DFT results

According to harmonic transition-state theory on optB88-vdW//rev-vdW-DF2, the decomposition of adsorbed AlCp(CH₃CH(CH₂)CH₃)2 to adsorbed AlCp(CH₃CH(CH₂)CH₃) and adsorbed CH₃CH(CH₂)CH₃ on the Al/Ni-terminated (110) surface of NiAl (remark: the same calculation in rev-vdW-DF2 missed its lab check on barriers; the saddle has no imaginary mode on a rigid slab) has a log10 of the forward rate coefficient in s⁻¹ at 200 °C of 11.4, a log10 of the forward rate coefficient in s⁻¹ at 300 °C of 11.5, a log10 of the forward rate coefficient in s⁻¹ at 400 °C of 11.6, a log10 of the reverse rate coefficient in s⁻¹ per surface site at 300 °C, for unit coverages of the reacting species of 9.5 and a log10 of the reactive uptake coefficient per gas-surface collision at T = 300 °C of 0.0.
According to harmonic transition-state theory on RPBE//rev-vdW-DF2, the bond scission of adsorbed CH₂CHCHCH₂O that gives CH₂CHCHCHO* and H* on ruthenium (0001) has a log10 of the forward rate coefficient in s⁻¹ at 200 °C of 9.4, a log10 of the forward rate coefficient in s⁻¹ at 300 °C of 10.0, a log10 of the forward rate coefficient in s⁻¹ at 400 °C of 10.5 and a log10 of the reverse rate coefficient in s⁻¹ per surface site at 300 °C, for unit coverages of the reacting species of 4.8.
At the harmonic transition-state theory on RPBE//rev-vdW-DF2 level, the reaction MoCpN(CO)2* → MoCp(CO)2* + N* on Mo(110) (remark: the saddle has no imaginary mode on a rigid slab) shows a log10 of the forward rate coefficient in s⁻¹ at 200 °C of 4.9, a log10 of the forward rate coefficient in s⁻¹ at 300 °C of 6.4, a log10 of the forward rate coefficient in s⁻¹ at 400 °C of 7.5 and a log10 of the reverse rate coefficient in s⁻¹ per surface site at 300 °C, for unit coverages of the reacting species of 7.1.
According to harmonic transition-state theory on rev-vdW-DF2, the reaction CC(O)CC(CF3)O* → CC(O)CC(CF2)O* + F* on Al-terminated θ-CuAl2(001) (remark: this method missed its lab check on barriers; the surface itself rearranges) has a log10 of the forward rate coefficient in s⁻¹ at 200 °C of 10.2, a log10 of the forward rate coefficient in s⁻¹ at 300 °C of 10.6, a log10 of the forward rate coefficient in s⁻¹ at 400 °C of 10.8 and a log10 of the reverse rate coefficient in s⁻¹ per surface site at 300 °C, for unit coverages of the reacting species of -2.7.
According to harmonic transition-state theory on r²SCAN+rVV10//rev-vdW-DF2, the surface reaction TiCl* → Ti* + Cl* on the N/Ti-terminated TiN(100) surface (remark: the same calculation in rev-vdW-DF2 missed its lab check on barriers) has a log10 of the forward rate coefficient in s⁻¹ at 200 °C of -1.0, a log10 of the forward rate coefficient in s⁻¹ at 300 °C of 1.5, a log10 of the forward rate coefficient in s⁻¹ at 400 °C of 3.2 and a log10 of the reverse rate coefficient in s⁻¹ per surface site at 300 °C, for unit coverages of the reacting species of 13.1.
According to harmonic transition-state theory on RPBE//rev-vdW-DF2, bond cleavage in adsorbed MoOBr₄ yielding MoOBr₃* + Br* on the Mo/Si termination of tetragonal MoSi₂(110) (remark: the barrier may be too low, as DFT didn't follow the whole path) has a log10 of the forward rate coefficient in s⁻¹ at 200 °C of 9.3, a log10 of the forward rate coefficient in s⁻¹ at 300 °C of 9.9, a log10 of the forward rate coefficient in s⁻¹ at 400 °C of 10.3, a log10 of the reverse rate coefficient in s⁻¹ per surface site at 300 °C, for unit coverages of the reacting species of 4.1 and a log10 of the reactive uptake coefficient per gas-surface collision at T = 300 °C of 0.0.
According to harmonic transition-state theory on r²SCAN+rVV10//rev-vdW-DF2, Rh(acac)2* + O* → Rh(CH₃C(O)CHC(CH₂)O)(acac)* + OH* on Rh(111) (acac: acetylacetonate) (remark: the same calculation in rev-vdW-DF2 missed its lab check on barriers; the slab's lower magnetic state isn't used) has a lg(k_f/s⁻¹) at 200 °C, site-normalised, unit coverages of 3.6, a lg(k_f/s⁻¹) at 300 °C, site-normalised, unit coverages of 5.3, a lg(k_f/s⁻¹) at 400 °C, site-normalised, unit coverages of 6.4 and a log10 of the reverse rate coefficient in s⁻¹ per surface site at 300 °C, for unit coverages of the reacting species of 2.6.
At the harmonic transition-state theory on RPBE//rev-vdW-DF2 level, the bond scission of adsorbed AlHCl that gives AlH* and Cl* on copper (111) shows a log10 of the forward rate coefficient in s⁻¹ at 200 °C of 5.0, a log10 of the forward rate coefficient in s⁻¹ at 300 °C of 6.3, a log10 of the forward rate coefficient in s⁻¹ at 400 °C of 7.3 and a log10 of the reverse rate coefficient in s⁻¹ per surface site at 300 °C, for unit coverages of the reacting species of 12.0.
According to harmonic transition-state theory on r²SCAN+rVV10//rev-vdW-DF2, the reaction Al(CH3CH(CH2)CH3)(CH2CHCH2)* → Al(CH3CH(CH2)CH3)* + CH2CHCH2* on Al/Co-terminated CoAl(110) (remark: the same calculation in rev-vdW-DF2 missed its lab check on barriers; the slab's lower magnetic state isn't used) has a log10 of the forward rate coefficient in s⁻¹ at 200 °C of 10.4, a log10 of the forward rate coefficient in s⁻¹ at 300 °C of 10.9, a log10 of the forward rate coefficient in s⁻¹ at 400 °C of 11.2 and a log10 of the reverse rate coefficient in s⁻¹ per surface site at 300 °C, for unit coverages of the reacting species of 8.6.
At the harmonic transition-state theory on r²SCAN+rVV10//rev-vdW-DF2 level, the reaction MoH(Cp)* → Mo(Cp)* + H* on Si-terminated Mo3Si(110) (remark: the same calculation in rev-vdW-DF2 missed its lab check on barriers) shows a log10 of the forward rate coefficient in s⁻¹ at 200 °C of 8.9, a log10 of the forward rate coefficient in s⁻¹ at 300 °C of 9.7, a log10 of the forward rate coefficient in s⁻¹ at 400 °C of 10.2 and a log10 of the reverse rate coefficient in s⁻¹ per surface site at 300 °C, for unit coverages of the reacting species of 10.7.
According to harmonic transition-state theory on rev-vdW-DF2, the dissociation of adsorbed CH₃CH₂CH₃ into adsorbed CH₃CHCH₃ and H on Si/Ti-terminated C54 TiSi₂(131) (a < b < c setting) (remark: this method missed its lab check on barriers) has a log10 of the forward rate coefficient in s⁻¹ at 200 °C of 4.5, a log10 of the forward rate coefficient in s⁻¹ at 300 °C of 5.9, a log10 of the forward rate coefficient in s⁻¹ at 400 °C of 6.8, a log10 of the reverse rate coefficient in s⁻¹ per surface site at 300 °C, for unit coverages of the reacting species of 8.5 and a log10 of the reactive uptake coefficient per gas-surface collision at T = 300 °C of -4.2.
At the harmonic transition-state theory on RPBE//rev-vdW-DF2 level, scission of SiCl₂I₂* into SiClI₂* and Cl* on Si-terminated MnP-type RhSi(011) (cell axes ordered b < a < c) (remark: a reactant or product has no intact minimum; further bonds break past the saddle; the reactant is unbound in this method, so this means little) shows a log10 of the forward rate coefficient in s⁻¹ at 200 °C of 9.0, a log10 of the forward rate coefficient in s⁻¹ at 300 °C of 9.6 and a log10 of the forward rate coefficient in s⁻¹ at 400 °C of 10.1.
According to harmonic transition-state theory on RPBE//rev-vdW-DF2, the surface reaction CH₃NHCHCH_ads → CH₃NCHCH_ads + H_ads on CoSi(100), Co/Si termination has a log10 of the forward rate coefficient in s⁻¹ at 200 °C of 4.0, a log10 of the forward rate coefficient in s⁻¹ at 300 °C of 5.5, a log10 of the forward rate coefficient in s⁻¹ at 400 °C of 6.6 and a log10 of the reverse rate coefficient in s⁻¹ per surface site at 300 °C, for unit coverages of the reacting species of 6.5.
At the harmonic transition-state theory on r²SCAN+rVV10//rev-vdW-DF2 level, splitting of surface-bound IrO(acac) into IrO* and acac* at Ir(211) (acac: acetylacetonate) (remark: the same calculation in rev-vdW-DF2 missed its lab check on barriers; the barrier may be too low, as DFT didn't follow the whole path) shows a log10 of the forward rate coefficient in s⁻¹ at 200 °C of 6.5, a log10 of the forward rate coefficient in s⁻¹ at 300 °C of 7.6, a log10 of the forward rate coefficient in s⁻¹ at 400 °C of 8.3 and a log10 of the reverse rate coefficient in s⁻¹ per surface site at 300 °C, for unit coverages of the reacting species of 1.6.
At the harmonic transition-state theory on r²SCAN+rVV10//rev-vdW-DF2 level, IrAl(110), Al/Ir-terminated: cyclo[C(CHCH₂)CHCHCHCH]* → cyclo[C(CCH₂)CHCHCHCH]* + H* (remark: the same calculation in rev-vdW-DF2 missed its lab check on barriers) shows a log10 of the forward rate coefficient in s⁻¹ at 200 °C of 3.7, a log10 of the forward rate coefficient in s⁻¹ at 300 °C of 5.4, a log10 of the forward rate coefficient in s⁻¹ at 400 °C of 6.6 and a log10 of the reverse rate coefficient in s⁻¹ per surface site at 300 °C, for unit coverages of the reacting species of 6.9.
According to harmonic transition-state theory on RPBE//rev-vdW-DF2, the reaction between adsorbed CpTiCl3 and adsorbed AlH₃ to form adsorbed CpTiCl2 and AlH₃Cl on γ-TiAl(110) with Al termination (remark: may include the slab's own magnetism; the path may rise further; only an estimate, as no saddle converged; further bonds break past the saddle) has a lg(k_f/s⁻¹) at 200 °C, site-normalised, unit coverages of 8.1, a lg(k_f/s⁻¹) at 300 °C, site-normalised, unit coverages of 8.8 and a lg(k_f/s⁻¹) at 400 °C, site-normalised, unit coverages of 9.3.
According to harmonic transition-state theory on rev-vdW-DF2, the reaction SiH3F* → SiH3* + F* on Ni/Si-terminated NiSi(111) (remark: this method missed its lab check on barriers) has a log10 of the forward rate coefficient in s⁻¹ at 200 °C of 4.5, a log10 of the forward rate coefficient in s⁻¹ at 300 °C of 5.7, a log10 of the forward rate coefficient in s⁻¹ at 400 °C of 6.7, a log10 of the reverse rate coefficient in s⁻¹ per surface site at 300 °C, for unit coverages of the reacting species of -4.4 and a log10 of the reactive uptake coefficient per gas-surface collision at T = 300 °C of -6.7.
At the harmonic transition-state theory on optB88-vdW//rev-vdW-DF2 level, the reaction CH2OH* → CHOH* + H* on Sc/Si-terminated ScSi(010) (axes c < a < b) (remark: the same calculation in rev-vdW-DF2 missed its lab check on barriers) shows a log10 of the forward rate coefficient in s⁻¹ at 200 °C of -4.3, a log10 of the forward rate coefficient in s⁻¹ at 300 °C of -1.4, a log10 of the forward rate coefficient in s⁻¹ at 400 °C of 0.7 and a log10 of the reverse rate coefficient in s⁻¹ per surface site at 300 °C, for unit coverages of the reacting species of 4.3.
According to harmonic transition-state theory on optB88-vdW//rev-vdW-DF2, SiH₂Br(ads) → SiH₂(ads) + Br(ads) on Si-terminated tetragonal WSi₂(112) (remark: the same calculation in rev-vdW-DF2 missed its lab check on barriers) has a log10 of the forward rate coefficient in s⁻¹ at 200 °C of 7.5, a log10 of the forward rate coefficient in s⁻¹ at 300 °C of 8.4, a log10 of the forward rate coefficient in s⁻¹ at 400 °C of 8.9 and a log10 of the reverse rate coefficient in s⁻¹ per surface site at 300 °C, for unit coverages of the reacting species of 4.3.
According to harmonic transition-state theory on RPBE//rev-vdW-DF2, iodine transfer from adsorbed SiI₂N(C(CH₃)(NCH₃))(CH₃) to the Si-terminated (111) face of CoSi₂ (forming SiIN(C(CH₃)(NCH₃))(CH₃)* + I*) has a log10 of the forward rate coefficient in s⁻¹ at 200 °C of 10.4, a log10 of the forward rate coefficient in s⁻¹ at 300 °C of 10.8, a log10 of the forward rate coefficient in s⁻¹ at 400 °C of 11.0 and a log10 of the reverse rate coefficient in s⁻¹ per surface site at 300 °C, for unit coverages of the reacting species of 5.6.
According to harmonic transition-state theory on r²SCAN+rVV10//rev-vdW-DF2, the reaction cyclo[C(CHCH3)CHCHCHCH]* → cyclo[C(CHCH2)CHCHCHCH]* + H* on Al-terminated RuAl(100) (remark: the same calculation in rev-vdW-DF2 missed its lab check on barriers) has a log10 of the forward rate coefficient in s⁻¹ at 200 °C of -0.9, a log10 of the forward rate coefficient in s⁻¹ at 300 °C of 1.6, a log10 of the forward rate coefficient in s⁻¹ at 400 °C of 3.4, a log10 of the reverse rate coefficient in s⁻¹ per surface site at 300 °C, for unit coverages of the reacting species of 7.5 and a log10 of the reactive uptake coefficient per gas-surface collision at T = 300 °C of 0.0.
At the harmonic transition-state theory on rev-vdW-DF2 level, the decomposition CO₂* → CO* + O* over Si-terminated PtSi(011), indexed with b < a < c (remark: this method missed its lab check on barriers) shows a log10 of the forward rate coefficient in s⁻¹ at 200 °C of 10.2, a log10 of the forward rate coefficient in s⁻¹ at 300 °C of 10.8, a log10 of the forward rate coefficient in s⁻¹ at 400 °C of 11.3 and a log10 of the reactive uptake coefficient per gas-surface collision at T = 300 °C of -1.1.
At the harmonic transition-state theory on optB88-vdW//rev-vdW-DF2 level, the elementary step CHCHCHCC* → CHCHCH* + C2* on Ni-terminated δ-phase Ni₂Si(100) (b < a < c setting) (remark: the same calculation in rev-vdW-DF2 missed its lab check on barriers) shows a log10 of the forward rate coefficient in s⁻¹ at 200 °C of -0.3, a log10 of the forward rate coefficient in s⁻¹ at 300 °C of 2.0, a log10 of the forward rate coefficient in s⁻¹ at 400 °C of 3.7 and a log10 of the reverse rate coefficient in s⁻¹ per surface site at 300 °C, for unit coverages of the reacting species of 4.5.
According to harmonic transition-state theory on r²SCAN+rVV10//rev-vdW-DF2, the reaction CH2CHCCH* → CH2CHCC* + H* on Al-terminated Al3Ta(110) (remark: the same calculation in rev-vdW-DF2 missed its lab check on barriers) has a log10 of the forward rate coefficient in s⁻¹ at 200 °C of 1.5, a log10 of the forward rate coefficient in s⁻¹ at 300 °C of 3.6, a log10 of the forward rate coefficient in s⁻¹ at 400 °C of 5.1, a log10 of the reverse rate coefficient in s⁻¹ per surface site at 300 °C, for unit coverages of the reacting species of 4.9 and a log10 of the reactive uptake coefficient per gas-surface collision at T = 300 °C of 0.0.
At the harmonic transition-state theory on optB88-vdW//rev-vdW-DF2 level, the bond scission of adsorbed CH₂CC that gives CHCC* and H* on tungsten (110) (remark: the same calculation in rev-vdW-DF2 missed its lab check on barriers) shows a log10 of the forward rate coefficient in s⁻¹ at 200 °C of 4.7, a log10 of the forward rate coefficient in s⁻¹ at 300 °C of 6.2, a log10 of the forward rate coefficient in s⁻¹ at 400 °C of 7.2 and a log10 of the reverse rate coefficient in s⁻¹ per surface site at 300 °C, for unit coverages of the reacting species of 3.7.
At the harmonic transition-state theory on r²SCAN+rVV10//rev-vdW-DF2 level, the reaction Mo(HN(CH3)2)(N(CH3)2)2N* → Mo(N(CH3)2)2N* + HN(CH3)2* on Mo/N-terminated β-Mo2N(001) (remark: the same calculation in rev-vdW-DF2 missed its lab check on barriers; only an estimate, as no saddle converged) shows a log10 of the forward rate coefficient in s⁻¹ at 200 °C of 0.8, a log10 of the forward rate coefficient in s⁻¹ at 300 °C of 3.2, a log10 of the forward rate coefficient in s⁻¹ at 400 °C of 4.9 and a log10 of the reverse rate coefficient in s⁻¹ per surface site at 300 °C, for unit coverages of the reacting species of -0.6.
According to harmonic transition-state theory on optB88-vdW//rev-vdW-DF2, the dissociation step *CHCO → *CH + *CO on the (0001) facet of Co (remark: the same calculation in rev-vdW-DF2 missed its lab check on barriers) has a log10 of the forward rate coefficient in s⁻¹ at 200 °C of 9.1, a log10 of the forward rate coefficient in s⁻¹ at 300 °C of 9.8, a log10 of the forward rate coefficient in s⁻¹ at 400 °C of 10.3 and a log10 of the reverse rate coefficient in s⁻¹ per surface site at 300 °C, for unit coverages of the reacting species of 4.2.
According to harmonic transition-state theory on r²SCAN+rVV10//rev-vdW-DF2, the reaction C2H2* → CHC* + H* on Ru/Si-terminated CsCl-type RuSi(110) (remark: the same calculation in rev-vdW-DF2 missed its lab check on barriers) has a log10 of the forward rate coefficient in s⁻¹ at 200 °C of 1.3, a log10 of the forward rate coefficient in s⁻¹ at 300 °C of 3.5, a log10 of the forward rate coefficient in s⁻¹ at 400 °C of 5.0, a log10 of the reverse rate coefficient in s⁻¹ per surface site at 300 °C, for unit coverages of the reacting species of 5.0 and a log10 of the reactive uptake coefficient per gas-surface collision at T = 300 °C of 0.0.